Computed values

harmonic transition-state theory on optB88-vdW//rev-vdW-DF2 predicts that the reaction Ru(PhEt)(chd)* → Ru(chd)* + PhEt* on Ru(0001) precovered with 3.8 NH per nm² (1.59 nm² cell, PhEt: ethylbenzene, chd: 1,3-cyclohexadiene) (remark: the same calculation in rev-vdW-DF2 missed its lab check on clean surfaces' barriers; any barrier to entering the layer is left out; may be too fast, as any rise to the separated fragments isn't counted) has a log10 of the reaction probability per collision from the gas (300 °C, if the layer doesn't block it) of -3.6.
r²SCAN+rVV10 gives one Ne atom in amorphous-phase TiSi2O6 (deepest energy well in a single cell, centered 3.03 Å from the closest atom of the undisturbed matrix, with a closest contact of 3.03 Å between Ne and O) (remark: not checked against measurements; a learned potential made the glass) a solution energy (from the free gas, negative if bound) of -0.15 eV and a zero-point correction to the solution energy of 0.01 eV.
DFT-HSE06 predicts that V_O near the SiO2/GaN(1-100) interface (2-coordinated site (all Si) in amorphous SiO2, 1.5 Å away from interface 1) (remark: one site in one model; the defect moves or rebonds away from this site; this method missed its lab check; includes rebonding) has a mass-weighted displacement ΔQ between the charge states (+2/0) of 11.0 amu^½ Å.
r²SCAN molecular dynamics gives a recoiling O atom in Ga1 In1 O4 Zn1 (layered, ordered Ga/Zn sites, lattice constants b < a < c, 1 Ga + 3 In neighbours, 182 atoms, T = 0 K, PKA direction [1 -0.25 -0.31], 65° from the nearest bond direction, impact parameter 0.7 Å on the O atom 4.5 Å along the path) (remark: this method missed its lab check in oxides; may be off, as a trajectory didn't conserve energy well; may depend on the k-points and the cell's size) a threshold displacement energy (for any lasting damage) of 12.5 eV and a threshold displacement energy (for a Frenkel pair, not necessarily of the struck atom) of 12.5 eV.
HSE06 on r²SCAN geometries gives an In atom (bonded to 6 O at 2.14 to 2.26 Å) in a-In-Zn-O (cation ratio In:Zn = 5:1) (pristine, quenched model 7) (remark: such values missed their lab check, which had only other elements; a learned potential made the glass) a quadrupole coupling C_Q of ¹¹⁵In of 104 MHz.
r²SCAN+rVV10 gives the band of the antisymmetric C-H stretch of CH3 bonded to N (the lower in wavenumber of 2 such; 5 modes per cell) at the reacting site after the step O-H* + Hf(NMe2)4 → O-Hf(NMe2)3* + HNMe2 on AlN(10-10), with one OH on each top Al and one H on each top N (0.9 nm² cell) (remark: not checked against measurements; noisy force constants; the product may have lower forms) an infrared intensity (per cell, field normal to the surface) of 67 km/mol.
r²SCAN on HSE06 geometries gives Fe on Ga's site next to P on N's site in wurtzite GaN (P63mc) (charge 0, spin 5/2, about C3v symmetry, nucleus: Ga with 4 N at 1.94 to 1.96 Å, 4.8 Å from the atom with the most spin) (remark: the isotropic part lacks core polarization; in a test radical the isotropic part was over 25% off the all-electron value) an isotropic ⁶⁹Ga hyperfine coupling a of 4.45 MHz and an axial ⁶⁹Ga hyperfine coupling b (A∥ = a + 2b) of 0.49 MHz.
LAK on r²SCAN geometries predicts that an O atom (bonded to 3 In and 1 Ga; 2.78 Å from the defect) at an O vacancy with one H 4.4 Å away (charge +1; as H on metal; the missing O was bonded to 1 In and 2 Ga; the metals nearest to the vacant site are Ga at 2.1 Å, Ga at 2.5 Å, In at 2.7 Å, In at 3.1 Å and Ga at 3.2 Å) in a-In-Ga-O (cation ratio In:Ga = 2:1) (remark: such values missed their lab check; a learned potential made the glass) has a quadrupole coupling C_Q of ¹⁷O of 2.47 MHz.
DFT-r2SCAN predicts that B at the Mo(110)/TiN(001) coincidence interface (Γ = 1/0.84 atoms/nm², 12:10 interface supercell, twisted by 26.2°, TiN lattice strained -1.9% and -4.1%) (remark: not checked against measurements; an idealized interface, with no sites tried inside the TiN; the fracture surfaces are metastable) has a free-surface segregation energy from an interstitial site in bulk Mo (negative if bound) (solute on the TiN fracture surface) of 0.04 eV.
r²SCAN+rVV10//rev-vdW-DF2 predicts that the reaction cod* → cyclo[CCH2CH2CHCHCH2CH2CH]* + H* on Rh(100) (cod: 1,5-cyclooctadiene) (remark: the same calculation in rev-vdW-DF2 missed its lab check) has an activation barrier from the adsorbed reactant of 0.25 eV and an energy of the transition state relative to the gas-phase reactant of -2.56 eV.
r²SCAN+rVV10 on r²SCAN geometries predicts that cleavage on the (111) plane of cubic Al1 As1 (F-43m, no. 216) (stepped fracture surface, in-plane cell vectors of 8.03 and 8.03 Å at 60° to each other) (remark: not checked against measurements; may depend on the slab's thickness) has a relaxed work of separation (both faces together, for the lowest structure found in r2SCAN) of 2.28 J/m².
RPBE gives an Al vacancy defect neighboring an O interstitial defect in trigonal Al3 Pt2 (P-3m1, no. 164) (Al vacancy at Wyckoff 1a) (remark: not checked against measurements; a lower pair with a displaced host atom isn't counted; only metastable, as the same atoms are lower as a pair) a formation energy relative to that of O's most stable site (extreme Pt-rich limit, where a native defect costs no energy) of 0.87 eV, a formation energy relative to that of O's most stable site (extreme Al-rich limit, where a native defect costs no energy) of 4.24 eV and a formation energy relative to that of O's most stable site (chemical potentials midway between their two extremes) of 2.29 eV.
PBEsol on r²SCAN geometries predicts that V at an Ir site in a-Ir45Ta55 (averaged over the different sites) (remark: not checked against measurements; a learned potential made the glass; only 2 sites gave a value) has a substitution energy (against bulk V and bulk Ir) of 0.71 eV.
r²SCAN on HSE06 geometries gives La on Zr's site next to Ti on Hf's site in HfZrO4 (Pc) (polar orthorhombic phase, Hf and Zr in alternate (001) planes, charge 0, spin 1/2, about C1 symmetry, nucleus: Hf with 7 O at 2.01 to 2.32 Å, 2.14 Å from the atom with the most spin) (remark: a lower, rearranged state exists) a net spin on the atom (in its Voronoi cell) of -0.002 electrons.
r²SCAN+rVV10 gives a gain peak (mostly the antisymmetric deformation of CH3 bonded to C) in the infrared difference spectrum (after less before, reacting groups only, field normal to the surface, 20 cm-1 line width) of the step O-H* + Ru(EtCp)(dmpd) → O-Ru(EtCp)* + Hdmpd (dmpd = 2,4-dimethylpentadienyl) on OH-covered monoclinic HfO2(-111) (2.3 terminal OH nm⁻², 2.3 bridging OH nm⁻²) (A_cell = 1.3 nm²) (remark: not checked against measurements; the product may have lower forms) an infrared intensity gained (per cell, as that of one line of the same height) of 4.1 km/mol.
r²SCAN+rVV10 gives one He atom in amorphous-phase GeO2 (most stable site in a single supercell, center 3.26 Å from the nearest unperturbed host atom, shortest guest–host distance d(He–O) = 3.26 Å, static) (remark: a learned potential made the glass) a harmonic wavenumber of the guest with the glass held still (highest mode) of 60 cm-1.
DFT (LDA) gives layered hexagonal (held flat) AlN with In on 8.33% of the cation sites and Lu on 8.33% of the cation sites (stress-free, one quasi-random Al40In4Lu4N48 cell) (remark: not checked against measurements) a lattice constant a of 3.358 Å and a lattice constant c of 4.261 Å.
transition-state theory with Eckart tunneling on PBE0-D3(BJ)//ωB97X-D3(BJ) (ωB97X-V for some structures) gives the ligand redistribution WHBr4(g) + BH3(g) → WH2Br3(g) + BH2Br(g) (remark: not checked against measurements; a far lower saddle may exist; overstated, as the saddle lies below the reactants; another path may be far faster; strong spin-orbit coupling is left out) a log10 of the rate constant in cm³ molecule⁻¹ s⁻¹ (100 °C, high-pressure limit) of -9.2, a log10 of the rate constant in cm³ molecule⁻¹ s⁻¹ (200 °C, high-pressure limit) of -9.4, a log10 of the rate constant in cm³ molecule⁻¹ s⁻¹ (300 °C, high-pressure limit) of -9.9 and a log10 of the rate constant in cm³ molecule⁻¹ s⁻¹ (400 °C, high-pressure limit) of -10.4.
HSE06 on r²SCAN geometries gives a Zn atom (bonded to 5 O; 3.37 Å from the defect) at interstitial H (charge +1; as a hydroxyl; nearest metals Zn at 2.5 Å, In at 2.6 Å, In at 2.6 Å, In at 3.3 Å and Zn at 3.4 Å) in non-crystalline In–Ga–Zn oxide with [In]:[Ga]:[Zn] = 4:1:1 (remark: such values missed their lab check; a learned potential made the glass; the sign means little, as η is near 1) a quadrupole coupling C_Q of ⁶⁷Zn of 6.8 MHz.
DFT-r2SCAN gives an O atom (bonded to 2 In and 2 Zn; 2.30 Å from the defect) at an O vacancy holding two H (charge +2; as one H on metal and a hydroxyl; the missing O was bonded to 2 In and 2 Zn; nearest metals Zn at 1.9 Å, In at 2.4 Å, Zn at 2.7 Å, In at 2.7 Å and Zn at 3.1 Å) in amorphous In-Zn oxide (In:Zn = 1:2) (remark: not checked against measurements; a learned potential made the glass; without the cell's charged background, about 0.2 eV higher per unit of positive charge; with the core hole its sign may differ) an initial-state O 1s binding-energy shift (relative to its element's mean in the defect-free film) of 0.58 eV and an initial-state O 1s binding-energy shift (relative to the same atom without the defect) of 0.26 eV.
r²SCAN molecular dynamics gives a recoiling F atom in AlF3 (α-AlF3 structure, bonded to 2 Al, 176-atom cell at 0 K, kicked about 3° off [11-20], 39° from pointing at a bonded neighbour, on a line that passes 0.2 Å from the F atom 4.8 Å ahead) (remark: not checked against measurements) an energy stored in the relaxed damage (after a recoil of 22.6 eV) of 5.53 eV and an energy stored in the relaxed damage (after a recoil of 24.8 eV) of 5.54 eV.
r²SCAN+rVV10 with HSE06 band edges gives Te replacing S in stibnite Sb2S3 (Pnma, no. 62) (4c site, 3 antimony neighbours, average distance 2.63 Å, chemical potentials fixed at the pure-element values) (remark: a lower state may be missing; not checked against measurements) a formation energy with Fermi level in mid gap of 0.60 eV and a most stable charge with Fermi level in mid gap of 0.00 e.
DFT-HSE06 predicts that Mn replacing Te in alpha-TeO2 (remark: less sure for a partly filled d or f shell; the host's gap may be too narrow; this method missed its lab check) has a transition level above valence band (0/-1) of 0.97 eV, a transition level below conduction band (0/-1) of 3.23 eV, a transition level above valence band (-1/-2) of 1.98 eV and a transition level below conduction band (-1/-2) of 2.22 eV.
rev-vdW-DF2 gives the reaction SiCl4* → SiCl3* + Cl* on Co/Si-terminated CoSi(100) precovered with 3.4 PF3 per nm² (1.17 nm² cell) (remark: DFT didn't follow the whole path) a Si-Cl distance in the transition state (breaking bond) of 2.19 Å, a magnitude of the transition state's imaginary frequency (rigid slab) of 107 cm-1, a net Bader charge on the adsorbate in the transition state of -0.10 e and a zero-point correction to the forward barrier of -0.01 eV.